When H at an interstitial site in amorphous In-Ge oxide (In:Ge = 5:1 at. ratio) (+1 charge state, OH with O bonded to In×3 (2.14/2.14/2.42 Å), d(H···O) = 1.55 Å to the next O) is calculated with r²SCAN (remark: a learned potential made the glass; this method's wavenumbers just missed their lab check), the O-H stretching mode frequency (harmonic) is 3090 cm-1, the O-H bond length is 0.993 Å and the net Bader charge of H is 0.62 e.